Calculated properties

At the r2SCAN with HSE06 band edges level, substitutional Se on the O site (SeO) in bixbyite In$_2$O$_3$ (Ia$\bar{3}$, #206) (remark: a further charge may be stable; the carriers may be the host's own; a charge may not be stable) shows a maximum stable charge state of 6 e. At the DD-RSH-CAM level, substitutional Y on the Mo site (YMo) in 3R-MoS$_2$ (remark: this method missed its lab check) shows a maximum stable charge state of 0.00 e. According to r2SCAN+rVV10 with HSE06 band edges, a Ru interstitial (Ru$_{\mathrm{i}}$) in GaSb (remark: a lower state may be missing; the guest may have taken a host atom's site) has a maximum stable charge state of 1 e. According to DD-RSH-CAM, Ce at a substitutional site (CeSi) in Si (remark: not checked against measurements) has a maximum stable charge state of 1 e and a q$_{min}$ (lowest stable charge state) of -1 e. According to HSE06, substitutional Zn on the Y site (ZnY) in cubic Y$_2$O$_3$ (on the 24d site with 6 O neighbours at a mean 2.28 Å) (remark: a charge may not be stable; a further charge may be stable; not checked against measurements) has a maximum stable charge state of 2 e. At the DD-RSH-CAM level, a Mg interstitial (Mg$_{\mathrm{i}}$) in rhombohedral Sb$_2$Te$_3$ (remark: a further charge may be stable; a lower state may be missing; this method missed its lab check) shows a maximum stable charge state of 2 e and a q$_{min}$ (lowest stable charge state) of 0.00 e. At the r2SCAN with HSE06 band edges level, substitutional P on the Zr site (PZr) in orthorhombic perovskite PbZrO$_3$ (Pbam, #55) (remark: this method missed its lab check) shows a maximum stable charge state of 1 e and a q$_{min}$ (lowest stable charge state) of -1 e. According to DD-RSH-CAM, Re on Hf's site in HfO2 (Pca21) has a maximum stable charge state of 3 e and a q$_{min}$ (lowest stable charge state) of -3 e. At the r2SCAN with HSE06 band edges level, substitutional H on the N site (HN) in AlN shows a maximum stable charge state of 2 e. At the DD-RSH-CAM level, a K interstitial (K$_{\mathrm{i}}$) in ordered Ge$_{0.25}$Si$_{0.75}$ (P$\bar{4}$m2, #115) (an ordered alloy) (remark: a lower state may be missing; this method missed its lab check) shows a maximum stable charge state of 1 e and a q$_{min}$ (lowest stable charge state) of 0.00 e. According to r2SCAN with HSE06 band edges, a B interstitial (B$_{\mathrm{i}}$) in wurtzite BeO (P6$_3$mc, #186) (remark: a lower state may be missing; the guest may have taken a host atom's site; a further charge may be stable) has a maximum stable charge state of 3 e. At the HSE06 level, substitutional S on the N site (SN) in ordered In$_{0.125}$Al$_{0.875}$N (Cm, #8) (an ordered alloy, on the 2a site with 4 Al neighbours at a mean 1.94 Å) (remark: a further charge may be stable; this method missed its lab check) shows a maximum stable charge state of 1 e and a q$_{min}$ (lowest stable charge state) of 0.00 e. According to DD-RSH-CAM, Ru on Al's site in CuAu-ordered GaAlAs2 (P-4m2) (an ordered alloy) has a maximum stable charge state of 1 e and a q$_{min}$ (lowest stable charge state) of -2 e. At the r2SCAN with HSE06 band edges level, substitutional As on the O site (AsO) in Cu$_2$O (Pn$\bar{3}$m, #224) (remark: a further charge may be stable; this method missed its lab check) shows a maximum stable charge state of 0.00 e and a q$_{min}$ (lowest stable charge state) of -1 e. At the DD-RSH-CAM level, a Mn interstitial (Mn$_{\mathrm{i}}$) in monoclinic ZrO$_2$ (remark: a lower state may be missing; the carriers may be the host's own; a charge may not be stable; this method missed its lab check) shows a maximum stable charge state of 5 e. According to DD-RSH-CAM, Cu on B's site in zinc-blende BP (F-43m) (remark: this method missed its lab check) has a maximum stable charge state of 1 e and a q$_{min}$ (lowest stable charge state) of -2 e.